HSE03 predicts that BaHOAt (space group C2/m, monoclinic) has an electron effective mass m* of 0.29 m0. DFT (LDA) gives Be$_{5}$Zr (space group P6/mmm, hexagonal) a mean density of states in a window of roughly ±0.2 eV centred on E$_{F}$ of 0.289 states/eV per atom.